When the hydrogen interstitial (H_i) in Mg3HfCu8 [R3m, no. 160] is calculated with r2SCAN, the binding energy of one added H atom is -0.08 eV, the volume that one added H atom takes up is 4.0 Å³ and the change of the cell's net moment with one H atom added is 0.00 μB.
When the hydrogen interstitial (H_i) in TbCoGe [Pnma, no. 62] is calculated with r2SCAN (remark: 4f moments left out), the binding energy of one added H atom is 0.28 eV, the volume that one added H atom takes up is 2.0 Å³ and the change of the cell's net moment with one H atom added is 0.18 μB.
When the hydrogen interstitial (H_i) in AlB2 [P6/mmm, no. 191] is calculated with r2SCAN, the binding energy of one added H atom is -1.95 eV, the volume that one added H atom takes up is 4.5 Å³ and the change of the cell's net moment with one H atom added is 0.00 μB.
When the hydrogen interstitial (H_i) in C54-TiSi2 is calculated with r2SCAN, the binding energy of one added H atom is -0.52 eV, the volume that one added H atom takes up is 2.3 Å³ and the change of the cell's net moment with one H atom added is 0.00 μB.
When the hydrogen interstitial (H_i) in GaTi4N3 [P6_3/mmc, no. 194] is calculated with r2SCAN, the binding energy of one added H atom is -0.46 eV, the volume that one added H atom takes up is 2.9 Å³ and the change of the cell's net moment with one H atom added is 0.00 μB.
When interstitial H in Ba2ZnGa [P21/m] is calculated with r2SCAN, the binding energy of one added H atom is 0.64 eV, the volume that one added H atom takes up is 2.5 Å³ and the change of the cell's net moment with one H atom added is -0.36 μB.
We ran r2SCAN on the hydrogen interstitial (H_i) in HfGe [Pnma, no. 62] and found that its binding energy of one added H atom is -0.46 eV, its volume that one added H atom takes up is 1.5 Å³ and its change of the cell's net moment with one H atom added is 0.00 μB.
We ran r2SCAN on the hydrogen interstitial (H_i) in HfTaN [P4/nmm, no. 129] and found that its binding energy of one added H atom is 0.09 eV, its volume that one added H atom takes up is 1.6 Å³ and its change of the cell's net moment with one H atom added is 0.00 μB.
We ran r2SCAN on the hydrogen interstitial (H_i) in BaPtGe2 [Cmcm, no. 63] and found that its binding energy of one added H atom is 0.11 eV, its volume that one added H atom takes up is 2.0 Å³ and its change of the cell's net moment with one H atom added is 0.00 μB.
When the hydrogen interstitial (H_i) in Pd2Si [P-62m, no. 189] is calculated with r2SCAN, the binding energy of one added H atom is -0.64 eV, the volume that one added H atom takes up is 4.8 Å³ and the change of the cell's net moment with one H atom added is 0.00 μB.
When the hydrogen interstitial (H_i) in MgB7 [Imma, no. 74] is calculated with r2SCAN (remark: may include the filling of a band), the binding energy of one added H atom is -1.29 eV.
When the hydrogen interstitial (H_i) in Sc5TaN6 [C2/m, no. 12] is calculated with PBEsol, the binding energy of one added H atom is -1.51 eV, the volume that one added H atom takes up is 3.3 Å³ and the change of the cell's net moment with one H atom added is 0.00 μB.
We ran r2SCAN on the hydrogen interstitial (H_i) in CaAu4Cd2 [I4/mmm, no. 139] and found that its binding energy of one added H atom is -0.57 eV, its volume that one added H atom takes up is 2.4 Å³ and its change of the cell's net moment with one H atom added is 0.00 μB.
When the hydrogen interstitial (H_i) in Pd2SnBi [Pmmn, no. 59] is calculated with r2SCAN, the binding energy of one added H atom is -0.67 eV, the volume that one added H atom takes up is 3.8 Å³ and the change of the cell's net moment with one H atom added is 0.00 μB.
When interstitial H in SrNi5As3 [Cmcm] is calculated with r2SCAN (remark: in a cell of 36 atoms), the binding energy of one added H atom is -0.17 eV and the volume that one added H atom takes up is 3.6 Å³.
When the hydrogen interstitial (H_i) in Pd7SnP2 [I4/mmm, no. 139] is calculated with r2SCAN (remark: in a cell of 20 atoms), the binding energy of one added H atom is -0.64 eV and the volume that one added H atom takes up is 5.1 Å³.
When the hydrogen interstitial (H_i) in Ni6SiB2 [Immm, no. 71] is calculated with r2SCAN, the binding energy of one added H atom is -0.20 eV, the volume that one added H atom takes up is 2.0 Å³ and the change of the cell's net moment with one H atom added is 0.00 μB.
When the hydrogen interstitial (H_i) in SrAg2Ga [Pnma, no. 62] is calculated with r2SCAN, the binding energy of one added H atom is -0.01 eV, the volume that one added H atom takes up is 6.9 Å³ and the change of the cell's net moment with one H atom added is 0.00 μB.
When the hydrogen interstitial (H_i) in BaMg11 [I4_1/amd, no. 141] is calculated with r2SCAN, the binding energy of one added H atom is 0.11 eV, the volume that one added H atom takes up is 0.8 Å³ and the change of the cell's net moment with one H atom added is 0.00 μB.
When the hydrogen interstitial (H_i) in NaCl-type SmBi is calculated with r²SCAN+rVV10 (remark: 4f moments left out), the binding energy of one added H atom is -0.79 eV, the volume that one added H atom takes up is -0.9 Å³ and the change of the cell's net moment with one H atom added is 0.00 μB.
We ran r2SCAN on the hydrogen interstitial (H_i) in C11b WSi2 and found that its binding energy of one added H atom is -1.63 eV, its volume that one added H atom takes up is 3.6 Å³ and its change of the cell's net moment with one H atom added is 0.00 μB.
We ran r2SCAN on the hydrogen interstitial (H_i) in ZrPd3 [Pm-3m, no. 221] and found that its binding energy of one added H atom is -0.60 eV, its volume that one added H atom takes up is 3.8 Å³ and its change of the cell's net moment with one H atom added is 0.00 μB.